Simulation summary

Crystal  Case  Functional  Remark  Result
bare W(110)  reaction HfI4 → HfI3* + I* at a full inhibitor layer of bis(dimethylamino)dimethylsilane (bound by SiMe2(NMe2)2 → SiC4H12N* + C2H6N*; 1.3 per nm²), 1.48 nm² cell  r2SCAN+rVV10  the inhibitors move aside, over an unknown barrier  interatomic distance between the reacting hafnium and iodine atoms at the transition state 4.01 angstrom; interatomic distance between the reacting hafnium and tungsten atoms at the transition state 2.79 angstrom; interatomic distance between the reacting iodine and tungsten atoms at the transition state 2.92 angstrom
clean Ru(0001)  reaction HfI4 → HfI3* + I* at a full inhibitor layer of ethanol (bound by EtOH → C2H5O* + ½ H2; 5.7 per nm²), less one molecule per cell,, in-plane cell area 1.57 nm²  r2SCAN+rVV10  the inhibitors move aside, over an unknown barrier  interatomic distance between the reacting hafnium and iodine atoms at the transition state 4.11 angstrom; interatomic distance between the reacting iodine and ruthenium atoms at the transition state 3.32 angstrom